Simulation summary

When an O atom (in C4H10O3P; bonded to P, and to Si of the surface) of reacted BuPO3H2 (split into C4H10O3P (on Si) and H (on O)) on dehydrated amorphous SiO$_2$ surface exposing strained silicon atoms and bearing 1.4 free OH groups per square nanometer (θ = 0.69 nm⁻²) is calculated with HSE06 ΔSCF on r2SCAN+rVV10 geometries (remark: its lab check passed, but had no case like this; one small patch, and a learned potential made the glass; the surface is metastable, as it has a lower form; other products may be lower), the core-level O 1s binding energy (from the vacuum level of the adsorbate-free surface, calibrated to one measured line) is 538.86 eV and the core-level O 1s binding-energy shift (relative to the substrate's own line) is 0.70 eV.